Task: estimate the LDA (VWN) result for Sr2La2NaLiS2Se4 [Amm2, orthorhombic] (remark: doubtful: it includes the strain energy of another functional's geometry).
Answer: energy of mixing from SrLaNaSSe2 and SrLaLiSSe2 in the Cmcm structure 1.357 meV/atom